Task: estimate the r2SCAN+rVV10 result for the band of the antisymmetric C-H stretch of CH3 bonded to N (the 3rd highest in wavenumber of 3 such; 2 modes per cell) at the reacting site after the step Ti(NMe2)4 → Ti(NMe2)3* + NMe2* on Ir(111) with no preadsorbed species (lateral cell size 1.0 nm²) (remark: the product may have lower forms).
Answer: average length of the bonds undergoing the stretching vibration 1.103 Å and Cartesian force constant of the bonded pair projected onto the bond axis 26.8 eV/Å²

Q: What does TASK on r2SCAN geometries give for Al-substituted cubic ZnS (F-43m) ([Al] = 1.6×10²¹ cm⁻³, 6.25% of Zn sites) (neutral dopants in a periodic supercell, undoped r2SCAN lattice parameters, without SOC) (remark: not checked against measurements)?
A: The valence-band shift ΔEv relative to the undoped crystal, aligned at the host cores is -0.125 eV, the unfolded spectral weight of the valence band maximum is 94 %, the Al-projected weight of the valence-band edge is 0.2 %, the change in CBM energy due to doping, with the host atom cores as reference is -0.123 eV, the band-unfolding weight of the CBM state is 100 % and the Al share of the CB edge is 2.2 %.

Task: estimate the harmonic transition-state theory on r2SCAN+rVV10//rev-vdW-DF2 result for CHOH(ads) → COH(ads) + H(ads) on the Rh(100) surface (remark: the same calculation in rev-vdW-DF2 missed its lab check on barriers).
Answer: log10(k1/s⁻¹), forward step, T = 200 °C 12.7, log10(k1/s⁻¹), forward step, T = 300 °C 12.7, log10(k1/s⁻¹), forward step, T = 400 °C 12.8 and log10(k_rev/s⁻¹) at 300 °C, per site at unit coverages 3.4

Task: estimate the PBEsol on r2SCAN geometries result for diffusion of interstitial Sn in Pd₂Si (P6̄2m, hexagonal) (remark: not checked against measurements; a lower, disordered structure isn't counted).
Answer: diffusion barrier along [001] 2.93 eV, 3D migration barrier 3.11 eV and solution energy at the highest saddle point, relative to bulk Sn 3.66 eV

Task: estimate the RPBE on r2SCAN geometries result for Cr migration by the vacancy mechanism in MoP (P-6m2) (on Mo's site, paired with a vacancy of Mo) (remark: the same calculation in r2SCAN missed its lab check).
Answer: activation energy of diffusion at a fixed vacancy concentration 3.76 eV

Q: What does LAK on r2SCAN geometries give for a Zn atom (bonded to 4 O at 1.93 to 2.15 Å) in amorphous In-Ga-Zn oxide (In:Ga:Zn = 1:3:2) (defect-free, quenched sample 6) (remark: such values missed their lab check; a learned potential made the glass)?
A: The ⁶⁷Zn NQCC (C_Q) is -28.0 MHz.

Q: What does HSE06 give for Mn on Si's site in Si2N2O (Cmc21) (net spin 2 μB at charge +1 and 3 μB at charge 0) (remark: such barriers missed their lab check, and real ones can be far lower)?
A: The classical hole trapping barrier from configuration-coordinate potential energy curves, defect charge 0 before capture is 0.00 eV and the Marcus activation energy for hole capture by the defect in charge state 0 is 0.00 eV.

Task: estimate the r2SCAN with a full core hole result for an O atom (neighbours Ga at 1.92 Å (which has 4 O), Zn at 1.96 Å (4 O), Zn at 2.07 Å (4 O), Zn at 2.08 Å (4 O); 2.9 Å from the defect) at an O vacancy (charge +2; the missing O was bonded to 2 In and 2 Zn; nearest metals In at 2.4 Å, Zn at 2.4 Å, In at 2.4 Å, Zn at 2.5 Å and Zn at 3.2 Å) in a-InGaZnO₄ model prepared by cooling at 270 K/ps (broadened by 1 eV, energy scale aligned to the experimental peak of ZnO) (remark: such values missed their lab check; a learned potential made the glass).
Answer: oxygen K-edge XAS onset (0.25 Mb cross-section threshold) 532.57 eV, O K-edge XAS centroid (528–548 eV) 538.22 eV and O K-edge absorption peak energy (single peak) 534.9 eV

Q: What does HSE06 give for the complex formed by an O atom occupying an As lattice site and antisite Ga on the As sublattice in ZB GaAs (charge 0, spin 1/2, about C1 symmetry, nucleus: O with 3 Ga at 1.98 to 2.03 Å, part of the defect, 3.97 Å from the atom with the most spin)?
A: The principal component of A(¹⁷O) with the smallest absolute value is 2.68 MHz, the ¹⁷O A-tensor eigenvalue of intermediate magnitude is 3.17 MHz, the largest-magnitude principal value of the ¹⁷O hyperfine tensor is 3.71 MHz and the A_iso^core(¹⁷O) is -0.04 MHz.

Task: estimate the r2SCAN result for an O atom (bonded to 3 In; to 4 In without the defect; 1.87 Å from the defect) at interstitial H (charge +1; as a hydroxyl; nearest metals In at 2.6 Å, In at 2.7 Å, In at 2.7 Å, In at 2.8 Å and In at 2.8 Å) in a-In-Zn-O (cation ratio In:Zn = 5:1) (remark: such values missed their lab check; a learned potential made the glass).
Answer: NQCC C_Q for ¹⁷O 4.09 MHz and quadrupolar asymmetry parameter ηQ 0.70

Q: What does ωB97M-V/SMD//B3LYP-D4 with 12 explicit outer waters plus a DLPNO-CCSD(T) correction found without them give for aqueous complex formation ([Au(CH₃N₅)(OH)(H₂O)₂]^2+ + CH₂N₅^- = [Au(CH₃N₅)₂(OH)₂]^+ + H₂O) (ligand, in any protonation state: 5-aminotetrazolate) (remark: the same calculation in ωB97M-V/SMD missed its lab check; the method's mean absolute error on like measurements is 2.3 log units)?
A: The lg K for complex formation at 25 °C is 12.4.

Q: What does HSE06+D3(BJ) give for an O vacancy with added H near the interface of amorphous SiO₂ on monolayer MoS₂ (at a depth of 1.8 Å in amorphous SiO₂ from interface 1) (remark: one site in one model; a metastable level; the passivant doesn't stay bonded at the defect; includes a wider rearrangement of the stack; an unsure charge correction; this method missed its lab check)?
A: The +3/+2 transition energy above the valence-band top of single-layer MoS₂ is 0.80 eV.